{"formula": "Cd6 Se1 Te5", "sg": "I222", "xc": "LDA", "remark": "doubtful: it includes the strain energy of another functional's geometry", "CdTe–CdSe mixing energy (P3121 endmembers as reference) [meV atom⁻¹]": 5.206}
{"formula": "Cd6 Se5 Te1", "sg": "P1", "xc": "HSE06", "remark": "doubtful: it includes the strain energy of another functional's geometry", "CdTe–CdSe mixing energy (P3121 endmembers as reference) [meV atom⁻¹]": 8.934}